Simulation summary

## unsupported (101) nanosheet comprising 8 cationic layers of orthorhombic Pca21-Hf0.5Zr0.5O2, polar axis c, Hf and Zr in alternate planes, with 2 × (F⁻ added on the positive face and O replaced by F on the negative face) per 37 Å² cell
HSE06 on r²SCAN+rVV10 geometries results
remark: not checked against measurements; the bare film is only metastable; it may have no barrier to the lower form; only metastable
Δ(E_vac − E_VBM) relative to the bare film (bulk VBM, mean of the two faces): 0.03 eV